{"compound": "SrCrF₈", "space_group": "P2/m", "method": "r²SCAN+rVV10", "largest atomic moment [μB]": 0.63, "magnetisation [T]": 0.10, "size of the spin polarisation at Fermi level [%]": 41}
{"compound": "LaBr", "space_group": "R-3m", "method": "r²SCAN+rVV10", "density [g/cm³]": 6.43, "cohesive energy [eV/atom]": 4.41, "states at Fermi level [per eV per atom]": 0.509}
{"compound": "Pb2ScSbO6", "space_group": "R3", "method": "a fit to the RPA's screening (on r²SCAN's bands)", "inverse range of the screening [Å⁻¹]": 1.39}
{"compound": "Cu2TiAl", "space_group": "Fm-3m", "method": "r2SCAN", "spin polarisation of the current, negative for the minority spin [%]": 0.0, "lowest plasma frequency of any direction [eV]": 4.88, "highest plasma frequency of any direction [eV]": 4.88, "resistivity times mean free path [10⁻¹⁶ Ω m²]": 11.5, "resistivity times mean free path, along the best axis [10⁻¹⁶ Ω m²]": 11.5, "resistivity times mean free path, along the worst axis [10⁻¹⁶ Ω m²]": 11.5}